When Zr2HfPbSi2O12 (space group C2, no. 5) is calculated with hybrid DFT (HSE06) (remark: doubtful: it includes the strain energy of another functional's geometry), the ΔH_mix relative to ZrHfSiO6 (P2) and ZrPbSiO6 (P2) is 0.328 meV per atom.